Computed values

Compound & Symmetry & Case & expt. & Functional & Result \\
\hline
AlCu$_4$Y & F$\bar{4}$3m & - & - & DFT (PBEsol) & frequency of the lowest Γ-point optical mode (negative values denote imaginary frequencies) 106.8 cm^-1 \\
Ru$_2$CaSb$_2$ & I4/mmm & - & - & HSE06 hybrid DFT & frequency of the lowest Γ-point optical mode (negative values denote imaginary frequencies) 112.6 cm^-1 \\
orthorhombic platinum monosilicide & - & +2.25% [010]/[100] shear strain & - & r2SCAN meta-GGA & frequency of the lowest Γ-point optical mode (negative values denote imaginary frequencies) -27.97 cm^-1 \\
scheelite-type BaWO4 & I41/a & -3% biaxial strain in the (001) plane & unstrained BaWO4 (tetragonal, I41/a): refractive index 1.84 (at 1064 nm) & DFT (PBEsol) & frequency of the lowest Γ-point optical mode (negative values denote imaginary frequencies) 52.88 cm^-1; direction-averaged optical dielectric constant 3.598; directionally averaged long-wavelength refractive index 1.897; extraordinary minus ordinary refractive index 0.005 \\
silver orthoarsenate & P$\bar{4}$3n & +3% (001) biaxial strain & - & r2SCAN meta-GGA & frequency of the lowest Γ-point optical mode (negative values denote imaginary frequencies) -30.65 cm^-1 \\
ordered Mg$_{0.5}$Zn$_{0.5}$InF$_3$ & Fm$\bar{3}$m & - & - & GAM & frequency of the lowest Γ-point optical mode (negative values denote imaginary frequencies) 54.11 cm^-1; direction-averaged optical dielectric constant 3.477; directionally averaged long-wavelength refractive index 1.865; extraordinary minus ordinary refractive index 0.000 \\
SrRhCoP2 & I-4m2 & - & - & HSE06 hybrid DFT & frequency of the lowest Γ-point optical mode (negative values denote imaginary frequencies) 108.3 cm^-1 \\
Al$_3$Ga$_2$Hf & P$\bar{4}$m2 & - & - & DFT (PBEsol) & frequency of the lowest Γ-point optical mode (negative values denote imaginary frequencies) 91.33 cm^-1 \\
Sn$_2$ZrS$_4$Se$_2$ & P3m1 & - & - & rVV10 & frequency of the lowest Γ-point optical mode (negative values denote imaginary frequencies) 21.42 cm^-1 \\
cubic boron monoarsenide & - & +0.8% [110] uniaxial strain & - & DFT (PBEsol) & frequency of the lowest Γ-point optical mode (negative values denote imaginary frequencies) 682.8 cm^-1 \\
SrGaBS4 & P4/nbm & - & - & HSE06 hybrid DFT & frequency of the lowest Γ-point optical mode (negative values denote imaginary frequencies) 58.62 cm^-1 \\
Al$_3$PAsSb & C222 & - & - & r2SCAN meta-GGA & frequency of the lowest Γ-point optical mode (negative values denote imaginary frequencies) 81.29 cm^-1; average lattice thermal conductivity at 300 K 30.87 W/(m·K); mean phonon thermal conductivity κ$_{ph}$ at 300 K, excluding phonon-isotope scattering 31.39 W/(m·K) \\